DFT results

According to r2SCAN+rVV10, RbAgCuBr6 (space group Cm) has an electron effective mass along a direction 2° from [100] of 0.44 m_0, a m$_{e}$* at 2° from the ab-plane normal of 4.8 m_0 and an electron effective mass along the b axis of 29 m_0.

According to r2SCAN+rVV10, Cs$_{3}$Ru$_{2}$Cl$_{9}$ (space group P6$_{3}$/mmc) has a conduction-band effective mass parallel to the ab plane of 32 m_0.

According to r2SCAN+rVV10, C$_{15}$H$_{17}$BrO$_{3}$S (space group P-1) has a m$_{e}$* at 9° from b of 2.4 m_0 and a CB effective mass m$_{e}$* at 12° from the a* direction of 8.1 m_0.

At the r2SCAN meta-GGA level, AgGaCr$_{2}$O$_{8}$·2H$_{2}$O (space group P-1) shows an effective mass of electrons at an angle of 15° to [1−10] of 2.7 m_0, a m$_{e}$* at 18° from the ab-plane normal of 4.3 m_0 and an effective mass of electrons at an angle of 9° to [110] of 6.4 m_0.

At the r2SCAN+U level, AlVO$_{3}$ (space group P1) shows an electron m* (∥ a) of 1.5 m_0 and an electron effective mass along the b axis of 2.9 m_0.

According to r2SCAN+rVV10, Cs$_{2}$LiGaAs$_{2}$ (space group Ibam) has an electron effective mass along c of 0.36 m_0, an electron m* (∥ a) of 0.55 m_0 and an electron effective mass along the b axis of 3.9 m_0.

According to r2SCAN meta-GGA, BaPdO$_{3}$ (space group P6$_{3}$mc) has a conduction-band effective mass parallel to the ab plane of 3.7 m_0 and an electron effective mass along c of 1.0 m_0.

At the r2SCAN meta-GGA level, YCuF$_{5}$ (space group C2/c) shows a CB effective mass m$_{e}$* at 14° from the a* direction of 18 m_0 and a m$_{e}$* at 14° from c of 22 m_0.